Q: What does AM05 give for the (001) surface of CuTaS3 in Pnma (11.7 Å film) (remark: doubtful: it includes the strain energy of another functional's geometry)?
A: The surface formation energy is 0.14 J/m^2.

Task: estimate the PET-OMAD-S (machine-learned potential) result for the Ta5Nb(100) surface in P2/m (8.5 Å thick film).
Answer: surface formation energy 2.73 J/m^2

Task: estimate the PET-MAD-S 1.6 (machine-learned potential) result for the Ta2TiC3(001) surface in Immm (4.7 Å thick film).
Answer: surface formation energy 4.17 J/m^2

Q: What does PBEsol give for the TaMo(010) surface in Cmmm (7.0 Å thick film) (remark: doubtful: it includes the strain energy of another functional's geometry)?
A: The surface formation energy is 2.93 J/m^2.

Q: What does PET-OMat-S (machine-learned potential) give for the InGaAsSb(11-20) surface in R3m (6.5 Å thick film)?
A: The surface formation energy is 0.34 J/m^2.

Task: estimate the PBE result for the IrO2(001) surface in P4_2/mnm (7.9 Å thick film).
Answer: surface formation energy 2.54 J/m^2

Task: estimate the PBE result for the YIn2GaN4(010) surface in Cm (8.9 Å thick film).
Answer: surface formation energy 1.06 J/m^2

Task: estimate the PBEsol result for the CsAgF3(100) surface in I4/mcm (6.3 Å thick film).
Answer: surface formation energy 0.26 J/m^2

Q: What does PET-OMat-S (machine-learned potential) give for the PdNiInSb(100) surface in Pmn2_1 (7.3 Å thick film)?
A: The surface formation energy is 0.89 J/m^2.

Task: estimate the LDA result for the In2AlPAs2(010) surface in Cm (8.4 Å thick film) (remark: doubtful: it includes the strain energy of another functional's geometry).
Answer: surface formation energy 0.74 J/m^2

Q: What does PBEsol give for the rutile VO2(001) surface in P4_2/mnm (5.6 Å thick film)?
A: The surface formation energy is 1.25 J/m^2.

Q: What does PBE give for the L10 FePt(110) surface in P4/mmm (11.4 Å thick film) (remark: doubtful: it includes the strain energy of another functional's geometry)?
A: The surface formation energy is 2.11 J/m^2.

Q: What does LDA give for the fcc Au(311) surface (12.5 Å thick film) (remark: doubtful: it includes the strain energy of another functional's geometry)?
A: The surface formation energy is 1.38 J/m^2.
In the lab, Au (Fm-3m) shows a mean surface energy of 1.41 J/m² (near melting point).

Q: What does PBE give for the (110) surface of WMoN in I41md (4.5 Å film)?
A: The surface formation energy is 2.86 J/m^2.

Q: What does PBEsol give for the (110) surface of MgHgS2 in P4/mmm (13.6 Å film) (remark: doubtful: it includes the strain energy of another functional's geometry)?
A: The surface formation energy is 0.38 J/m^2.

Task: estimate the optB88-vdW result for the Ca2Ti2MnO8(110) surface in C2/m (5.2 Å thick film) (remark: doubtful: it includes the strain energy of another functional's geometry).
Answer: surface formation energy 1.15 J/m^2

Task: estimate the PET-MAD-S 1.6 (machine-learned potential) result for the ordered Zr0.5Ti0.5Si(010) surface in Pmn2_1 (6.8 Å thick film).
Answer: surface formation energy 2.66 J/m^2

Q: What does MS2 give for the YTaO4(100) surface in I-4m2 (8.0 Å thick film) (remark: doubtful: it includes the strain energy of another functional's geometry)?
A: The surface formation energy is 0.68 J/m^2.

Q: What does LDA give for the NbP(11-20) surface in P-6m2 (4.9 Å thick film) (remark: doubtful: it includes the strain energy of another functional's geometry)?
A: The surface formation energy is 2.65 J/m^2.

Q: What does PBE+D3(BJ) give for the ordered Sn0.5Ge0.5O2(100) surface in P-42_1m (9.2 Å thick film)?
A: The surface formation energy is 1.22 J/m^2.

Q: What does r2SCAN give for the ThAl2(11-20) surface in P6/mmm (4.4 Å thick film)?
A: The surface formation energy is 1.54 J/m^2.

Q: What does r2SCAN give for the (110) surface of MgV2O6 in C2/m (12.7 Å film)?
A: The surface formation energy is 0.79 J/m^2.

Q: What does PBEsol give for the (110) surface of SnS2 in I-42d (9.7 Å film)?
A: The surface formation energy is 0.60 J/m^2.

Q: What does PET-OMat-S (machine-learned potential) give for the MgHgZnTe3(11-20) surface in P3m1 (4.5 Å thick film)?
A: The surface formation energy is 0.16 J/m^2.

Task: estimate the PBEsol result for the rock-salt LiI(110) surface (12.8 Å thick film).
Answer: surface formation energy 0.23 J/m^2

Q: What does r2SCAN give for the CuPt-ordered GaAs0.5Sb0.5(11-20) surface (4.2 Å thick film) (remark: doubtful: it includes the strain energy of another functional's geometry)?
A: The surface formation energy is 0.47 J/m^2.

Q: What does PBEsol give for the CdO(110) surface in Fm-3m (5.0 Å thick film)?
A: The surface formation energy is 1.43 J/m^2.
Experiment gives CdO (Fm-3m) a mean surface energy of 0.5 J/m² (rough surface enthalpy from heat of dissolution of powder, heat of solution calorimetry).

Task: estimate the LDA result for the tetragonal ZrO2(100) surface (10.8 Å thick film) (remark: doubtful: it includes the strain energy of another functional's geometry).
Answer: surface formation energy 1.77 J/m^2
In experiments on ZrO2 (tetragonal, P42/nmc), the mean surface energy is 0.9 J/m² (powder, nanostructure, surface enthalpy, nanocrystalline, area from XRD crystallite size, oxide melt solution calorimetry).

Q: What does PBEsol give for the RbSbF6(11-20) surface in R-3 (3.9 Å thick film)?
A: The surface formation energy is 0.08 J/m^2.

Q: What does MACE-MPA-0 (machine-learned potential) give for the MoNi3(100) surface in Pmmn (4.2 Å thick film)?
A: The surface formation energy is 2.04 J/m^2.

Q: What does Buckingham (force field) give for the TiO2(10-11) surface in P3_121 (7.8 Å thick film)?
A: The surface formation energy is 0.36 J/m^2.
Experimentally, TiO2 (rutile, P42/mnm) has a mean surface energy of 2.2 J/m² (surface enthalpy).

Q: What does PBE give for the Ti2CN(10-10) surface in R-3m (5.2 Å thick film) (remark: doubtful: it includes the strain energy of another functional's geometry)?
A: The surface formation energy is 3.62 J/m^2.